The mean line of the regular O atoms inside the amorphous SiO2 in a stack of amorphous SiO$_{2}$ film on a β-Ga$_{2}$O$_{3}$(001) substrate was studied in PBEsol ΔSCF on HSE06 geometries (remark: one small model of the interface; includes this model's interface dipole), where its core-level O 1s binding energy (from the valence band maximum of β-Ga2O3, calibrated to one measured line) equals 529.94 eV.
Within r²SCAN ΔSCF on r²SCAN+rVV10 geometries, a surface O atom (bonded to 2 Hf, and to Si of the adsorbate; 0.1 Å above the adsorbate-free surface's top heavy atom; one of 2 alike) beside the adsorbed product of the step SiCl3* → SiCl2* + Cl* (earlier: Si2Cl6 dissociates at its bond to SiCl3; SiCl3 = trichlorosilyl) on bare monoclinic HfO2(-111) (coverage 0.76 per nm²) (remark: its lab check passed, but had no case like this; the product may have lower forms) is found to have an O 1s core-level binding energy (CLBE, from the surface's pre-adsorption vacuum level, aligned to one measured peak) of 536.79 eV, an oxygen 1s core-electron binding energy shift (ΔCEBE) from the same level in the substrate of 1.31 eV, an O 1s core-level shift excluding final-state screening, relative to the same line of the substrate of 0.64 eV and an O 1s core-level shift from the substrate line (final-state part only) of 0.67 eV.
A surface O atom (bonded to 3 Zn, and to Al of the adsorbate; 0.1 Å above the adsorbate-free surface's top heavy atom; one of 2 alike) beside the adsorbed product of the step AlMe3 → AlMe2* + Me* on bare wurtzite ZnO(10-10) (coverage 0.75 per nm²) was studied in PBEsol ΔSCF on r²SCAN+rVV10 geometries (remark: its lab check passed, but had no case like this; the product may have lower forms), where its O 1s core-level binding energy (CLBE, from the surface's pre-adsorption vacuum level, aligned to one measured peak) equals 535.57 eV and its oxygen 1s core-electron binding energy shift (ΔCEBE) from the same level in the substrate equals -0.05 eV.
Within HSE06 ΔSCF on r²SCAN+rVV10 geometries, an O atom (in C3H9O5Si; bonded to O and Si) of the adsorbed product of the step O-SiMe(OMe)2* + O3 → O-Si(OMe)2(OOOMe)* (earlier: SiMe(OMe)3 binds at O-H and loses OMe as MeOH) on hydroxylated α-cristobalite SiO$_{2}$(101) (single silanols, 4.9 OH/nm²) (surface coverage 0.61 nm⁻²) (remark: its lab check passed, but had no case like this; the product may have lower forms; less sure, as electrons probably drifted into a level that the hole pulls down) is found to have an O 1s core-level binding energy (CLBE, from the surface's pre-adsorption vacuum level, aligned to one measured peak) of 538.56 eV and an oxygen 1s core-electron binding energy shift (ΔCEBE) from the same level in the substrate of 0.61 eV.
An O atom (bonded to 1 Ti at 1.84 Å and 1 Ta at 1.92 Å with an angle of 153°; 3.5 Å from the defect's centre; 2.0 Å into the amorphous Ta2O5 from the electrode's outer plane) at interstitial H (2.4 Å into the amorphous Ta2O5 from the electrode's outer plane) in a stack of amorphous Ta2O5 between TiN(001) electrodes with 5.2 more O per nm² was studied in r²SCAN ΔSCF (remark: atoms' shifts narrowly missed their lab check; one small model of the interface; the oxide's binding energies are probably too high), where its O 1s BE (vs. E$_{F}$, calibrated to one measured line) equals 530.03 eV.
Within HSE06 ΔSCF on r²SCAN+rVV10 geometries, an O atom (bonded to Ru) of intact adsorbed RuO4 on clean GaAs(110) (surface coverage 0.74 nm⁻²) (remark: its lab check passed, but had no case like this; partly dissociated, with a bond stretched by over 18%; a bond of the surface opens; less sure, as electrons probably drifted into a level that the hole pulls down) is found to have an O 1s core-level binding energy (CLBE, from the surface's pre-adsorption vacuum level, aligned to one measured peak) of 535.54 eV.
An O atom (bonded to 3 Ta of the surface; one of 2 alike) of reacted MoO2Cl2 (split into ClMo (on Ta), 2 × O (on Ta) and Cl (on Ta)) on bare θ-TaN(0001), ending in Ta (surface coverage 1.12 nm⁻²) was studied in r²SCAN ΔSCF on r²SCAN+rVV10 geometries (remark: its lab check passed, but had no case like this; the surface is metastable, as it has a lower form; other products may be lower), where its O 1s binding energy (referenced to the Fermi level, calibrated to one measured line) equals 530.38 eV.
An O atom (in C5H7O2; bonded to C, and to Ir of the surface; O-C 1.25 Å, O-surface Ir 2.14 Å) of the adsorbed product of the step Cu(acac)2 → Cu(acac)* + acac* on bare Ir(111) (coverage 0.98 per nm²) was studied in r²SCAN ΔSCF on r²SCAN+rVV10 geometries (remark: its lab check passed, but had no case like this; the product may have lower forms), where its O 1s binding energy (referenced to the Fermi level, calibrated to one measured line) equals 531.30 eV.